First-principles data

Q: What does EAM (force field) give for Pd<sub>3</sub>Au<sub>4</sub> in No. 139?
A: The G<sub>Hill</sub> is 35.71 GPa, the E<sub>Hill</sub> is 100.4 GPa, the c<sub>11</sub> is 234.0 GPa, the c<sub>12</sub> is 130.6 GPa, the c<sub>13</sub> is 164.9 GPa and the c<sub>33</sub> is 203.6 GPa.

Q: What does MACE-MPA-0 (machine-learned potential) give for Sc3CoAl3Ge2 in P-62m?
A: The G<sub>Hill</sub> is 67.82 GPa, the E<sub>Hill</sub> is 168.8 GPa, the c<sub>11</sub> is 182.3 GPa, the c<sub>12</sub> is 64.92 GPa, the c<sub>13</sub> is 77.27 GPa and the c<sub>33</sub> is 187.8 GPa.

Task: estimate the PET-OMAD-S (machine-learned potential) result for Hf3ZrN in Pm-3m.
Answer: G<sub>Hill</sub> 58.17 GPa, E<sub>Hill</sub> 152.8 GPa, c<sub>11</sub> 186.0 GPa, c<sub>12</sub> 111.0 GPa, c<sub>44</sub> 78.11 GPa and Poisson's ratio (Voigt–Reuss–Hill average) 0.313

Task: estimate the PBEsol result for PdRuF6 in R-3.
Answer: G<sub>Hill</sub> 22.34 GPa, E<sub>Hill</sub> 55.66 GPa, c<sub>11</sub> 57.63 GPa, c<sub>12</sub> 11.78 GPa, c<sub>13</sub> 32.49 GPa and c<sub>33</sub> 77.08 GPa

Q: What does PBEsol give for LiMn2IO6 in R3?
A: The G<sub>Hill</sub> is 26.97 GPa, the E<sub>Hill</sub> is 73.26 GPa, the c<sub>11</sub> is 182.6 GPa, the c<sub>12</sub> is 101.0 GPa, the c<sub>13</sub> is 36.58 GPa and the c<sub>33</sub> is 111.7 GPa.

Task: estimate the r2SCAN result for Gd3ZrO in P-4m2.
Answer: G<sub>Hill</sub> 37.60 GPa, E<sub>Hill</sub> 94.03 GPa, c<sub>11</sub> 89.48 GPa, c<sub>12</sub> 46.53 GPa, c<sub>13</sub> 48.46 GPa and c<sub>33</sub> 100.2 GPa

Task: estimate the GFN1-xTB (tight binding) result for Ga<sub>4</sub>P<sub>2</sub>AsSb in No. 25.
Answer: G<sub>Hill</sub> 31.67 GPa, E<sub>Hill</sub> 81.31 GPa, Poisson's ratio (Voigt–Reuss–Hill average) 0.284, empirical-model Hv 4.782 GPa, longitudinal sound velocity v<sub>l</sub> (polycrystalline) 4.778 km s⁻¹ and polycrystalline shear wave velocity 2.626 km s⁻¹

Task: estimate the PET-OMAD-S (machine-learned potential) result for Pb3ZnSTeSe2 in Amm2.
Answer: G<sub>Hill</sub> 13.06 GPa, E<sub>Hill</sub> 34.00 GPa, ω<sub>max</sub>(Γ) of the simulation cell 223.7 cm⁻¹, Poisson's ratio (Voigt–Reuss–Hill average) 0.302, longitudinal sound velocity v<sub>l</sub> (polycrystalline) 2.510 km s⁻¹ and polycrystalline shear wave velocity 1.337 km s⁻¹

Task: estimate the r2SCAN result for chalcopyrite CuGaS2 in I-42d.
Answer: G<sub>Hill</sub> 38.54 GPa, E<sub>Hill</sub> 100.7 GPa, c<sub>11</sub> 116.7 GPa, c<sub>12</sub> 69.65 GPa, c<sub>13</sub> 71.37 GPa and c<sub>33</sub> 118.5 GPa

Task: estimate the PBEsol result for Pb2CdSnSe4 in R3m.
Answer: G<sub>Hill</sub> 23.88 GPa, E<sub>Hill</sub> 63.03 GPa, c<sub>11</sub> 88.49 GPa, c<sub>12</sub> 42.35 GPa, c<sub>13</sub> 45.73 GPa and c<sub>33</sub> 79.61 GPa

Task: estimate the MACE-MPA-0 (machine-learned potential) result for Cu2MgSnSSe3 in Cm.
Answer: G<sub>Hill</sub> 19.29 GPa, E<sub>Hill</sub> 51.77 GPa, Poisson's ratio (Voigt–Reuss–Hill average) 0.342, longitudinal sound velocity v<sub>l</sub> (polycrystalline) 4.124 km s⁻¹, polycrystalline shear wave velocity 2.023 km s⁻¹ and Debye temperature (elastic) 235.4 K

Task: estimate the PET-OMat-S (machine-learned potential) result for TiSn3C4 in R3m.
Answer: G<sub>Hill</sub> 69.58 GPa, E<sub>Hill</sub> 177.0 GPa, c<sub>11</sub> 252.3 GPa, c<sub>12</sub> 80.69 GPa, c<sub>13</sub> 62.81 GPa and c<sub>33</sub> 248.2 GPa

Task: estimate the HSE06 result for CrNb<sub>2</sub>Ti in No. 123 (remark: doubtful: the cell is unstable against strain in DFT).
Answer: G<sub>Hill</sub> 52.52 GPa, E<sub>Hill</sub> 142.7 GPa, c<sub>11</sub> 326.0 GPa, c<sub>12</sub> 94.51 GPa, c<sub>13</sub> 112.7 GPa and c<sub>33</sub> 236.7 GPa

Q: What does PET-OMat-S (machine-learned potential) give for In<sub>4</sub>ZnAs<sub>4</sub>S in No. 160?
A: The G<sub>Hill</sub> is 24.98 GPa, the E<sub>Hill</sub> is 64.11 GPa, the c<sub>11</sub> is 85.73 GPa, the c<sub>12</sub> is 33.13 GPa, the c<sub>13</sub> is 26.95 GPa and the c<sub>33</sub> is 98.13 GPa.

Task: estimate the PET-OMat-S (machine-learned potential) result for Pt<sub>2</sub>RhTi<sub>3</sub> in No. 123.
Answer: G<sub>Hill</sub> 63.10 GPa, E<sub>Hill</sub> 169.9 GPa, c<sub>11</sub> 273.0 GPa, c<sub>12</sub> 118.1 GPa, c<sub>13</sub> 147.9 GPa and c<sub>33</sub> 292.0 GPa

Task: estimate the SevenNet-0+D3(BJ) (machine-learned potential) result for Cd<sub>2</sub>ZnMgS<sub>2</sub>Se<sub>2</sub> in No. 6.
Answer: G<sub>Hill</sub> 15.36 GPa, E<sub>Hill</sub> 42.24 GPa, ω<sub>max</sub>(Γ) of the simulation cell 330.1 cm⁻¹, ΔH<sub>mix</sub> relative to MgCd<sub>3</sub>S<sub>2</sub>Se<sub>2</sub> (Pm) and MgZn<sub>3</sub>S<sub>2</sub>Se<sub>2</sub> (Pm) 10.29 meV per atom, Poisson's ratio (Voigt–Reuss–Hill average) 0.375 and longitudinal sound velocity v<sub>l</sub> (polycrystalline) 4.119 km s⁻¹

Q: What does PET-OMAD-S (machine-learned potential) give for Ba2La2AgAuSe2Te4 in Amm2?
A: The G<sub>Hill</sub> is 21.01 GPa, the E<sub>Hill</sub> is 53.42 GPa, the Poisson's ratio (Voigt–Reuss–Hill average) is 0.271, the longitudinal sound velocity v<sub>l</sub> (polycrystalline) is 3.119 km s⁻¹, the polycrystalline shear wave velocity is 1.748 km s⁻¹ and the Debye temperature (elastic) is 185.0 K.

Q: What does PET-OMat-S (machine-learned potential) give for ZnCoAuHf in No. 216 (remark: not the ground state)?
A: The G<sub>Hill</sub> is 20.76 GPa, the E<sub>Hill</sub> is 59.39 GPa, the c<sub>11</sub> is 147.7 GPa, the c<sub>12</sub> is 138.4 GPa, the c<sub>44</sub> is 49.17 GPa and the Poisson's ratio (Voigt–Reuss–Hill average) is 0.430.

Task: estimate the GFN1-xTB (tight binding) result for InGa6P7 in I-4m2.
Answer: G<sub>Hill</sub> 37.71 GPa, E<sub>Hill</sub> 96.13 GPa, c<sub>11</sub> 127.0 GPa, c<sub>12</sub> 31.78 GPa, c<sub>13</sub> 53.73 GPa and c<sub>33</sub> 107.0 GPa

Q: What does PET-MAD-S 1.6 (machine-learned potential) give for Al<sub>3</sub>RhPtRu in No. 38?
A: The G<sub>Hill</sub> is 82.84 GPa, the E<sub>Hill</sub> is 213.0 GPa, the Poisson's ratio (Voigt–Reuss–Hill average) is 0.286, the longitudinal sound velocity v<sub>l</sub> (polycrystalline) is 5.420 km s⁻¹, the polycrystalline shear wave velocity is 2.968 km s⁻¹ and the Debye temperature (elastic) is 407.6 K.

Q: What does PET-OMAD-S (machine-learned potential) give for zirconium orthogermanate in No. 65?
A: The G<sub>Hill</sub> is 103.3 GPa, the E<sub>Hill</sub> is 267.2 GPa, the Poisson's ratio (Voigt–Reuss–Hill average) is 0.293, the longitudinal sound velocity v<sub>l</sub> (polycrystalline) is 7.880 km s⁻¹, the polycrystalline shear wave velocity is 4.264 km s⁻¹ and the Debye temperature (elastic) is 635.1 K.

Task: estimate the PET-OMAD-S+D3(BJ) (machine-learned potential) result for zinc germanium dinitride in No. 166.
Answer: G<sub>Hill</sub> 117.2 GPa, E<sub>Hill</sub> 298.3 GPa, c<sub>11</sub> 477.8 GPa, c<sub>12</sub> 124.9 GPa, c<sub>13</sub> 78.77 GPa and c<sub>33</sub> 446.7 GPa

Task: estimate the PET-MAD-S 1.6 (machine-learned potential) result for Ba3Sr3AsP2Br3 in Cm.
Answer: G<sub>Hill</sub> 17.37 GPa, E<sub>Hill</sub> 43.27 GPa, ω<sub>max</sub>(Γ) of the simulation cell 224.8 cm⁻¹, ΔH<sub>mix</sub> relative to BaSrPBr (R3m) and BaSrAsBr (R3m) 0.806 meV per atom, Poisson's ratio (Voigt–Reuss–Hill average) 0.245 and longitudinal sound velocity v<sub>l</sub> (polycrystalline) 3.523 km s⁻¹

Q: What does PET-MAD-S 1.6 (machine-learned potential) give for PbGe<sub>9</sub>Si<sub>2</sub> in No. 156?
A: The G<sub>Hill</sub> is 34.81 GPa, the E<sub>Hill</sub> is 87.64 GPa, the c<sub>11</sub> is 109.0 GPa, the c<sub>12</sub> is 38.19 GPa, the c<sub>13</sub> is 29.85 GPa and the c<sub>33</sub> is 132.7 GPa.

Task: estimate the PBEsol result for CaSbN in No. 11.
Answer: G<sub>Hill</sub> 28.28 GPa, E<sub>Hill</sub> 73.02 GPa, Poisson's ratio (Voigt–Reuss–Hill average) 0.291, longitudinal sound velocity v<sub>l</sub> (polycrystalline) 4.457 km s⁻¹, polycrystalline shear wave velocity 2.419 km s⁻¹ and Debye temperature (elastic) 295.4 K

Task: estimate the PET-OMat-S+D3(BJ) (machine-learned potential) result for Al<sub>2</sub>InSeS<sub>2</sub> in No. 12.
Answer: G<sub>Hill</sub> 14.90 GPa, E<sub>Hill</sub> 37.24 GPa, ω<sub>max</sub>(Γ) of the simulation cell 469.3 cm⁻¹, ΔH<sub>mix</sub> relative to InAl<sub>2</sub>S<sub>3</sub> (C2/m) and InAl<sub>2</sub>Se<sub>3</sub> (C2/m) -6.830 meV per atom and Poisson's ratio (Voigt–Reuss–Hill average) 0.250

Q: What does PET-MAD-S 1.6 (machine-learned potential) give for CaGeF6 in R-3?
A: The G<sub>Hill</sub> is 17.69 GPa, the E<sub>Hill</sub> is 36.94 GPa, the c<sub>11</sub> is 34.98 GPa, the c<sub>12</sub> is -13.39 GPa, the c<sub>13</sub> is 14.09 GPa and the c<sub>33</sub> is 49.40 GPa.

Q: What does PET-OMat-S (machine-learned potential) give for CuIr<sub>2</sub>Pt in No. 123?
A: The G<sub>Hill</sub> is 107.5 GPa, the E<sub>Hill</sub> is 281.2 GPa, the c<sub>11</sub> is 402.3 GPa, the c<sub>12</sub> is 171.6 GPa, the c<sub>13</sub> is 198.1 GPa and the c<sub>33</sub> is 279.7 GPa.

Task: estimate the MACE-MPA-0 (machine-learned potential) result for pyrochlore Zr<sub>2</sub>Lu<sub>2</sub>O<sub>7</sub> in No. 227.
Answer: G<sub>Hill</sub> 87.08 GPa, E<sub>Hill</sub> 222.4 GPa, c<sub>11</sub> 315.1 GPa, c<sub>12</sub> 91.67 GPa, c<sub>44</sub> 73.66 GPa and Poisson's ratio (Voigt–Reuss–Hill average) 0.277

Q: What does PET-MAD-S 1.6 (machine-learned potential) give for In5Sb3Te3 in Pmm2?
A: The G<sub>Hill</sub> is 14.59 GPa, the E<sub>Hill</sub> is 37.30 GPa, the Poisson's ratio (Voigt–Reuss–Hill average) is 0.278, the longitudinal sound velocity v<sub>l</sub> (polycrystalline) is 2.943 km s⁻¹, the polycrystalline shear wave velocity is 1.632 km s⁻¹ and the Debye temperature (elastic) is 163.3 K.

Task: estimate the MACE-MPA-0+D3(BJ) (machine-learned potential) result for barium indium oxide in No. 14.
Answer: G<sub>Hill</sub> 7.94 GPa, E<sub>Hill</sub> 22.33 GPa, Poisson's ratio (Voigt–Reuss–Hill average) 0.406, longitudinal sound velocity v<sub>l</sub> (polycrystalline) 3.277 km s⁻¹, polycrystalline shear wave velocity 1.303 km s⁻¹ and Debye temperature (elastic) 154.4 K

Q: What does PET-MAD-S 1.6 (machine-learned potential) give for Pb<sub>3</sub>GeS<sub>4</sub> in No. 166?
A: The G<sub>Hill</sub> is 29.81 GPa, the E<sub>Hill</sub> is 76.42 GPa, the c<sub>11</sub> is 94.32 GPa, the c<sub>12</sub> is 32.20 GPa, the c<sub>13</sub> is 46.37 GPa and the c<sub>33</sub> is 86.75 GPa.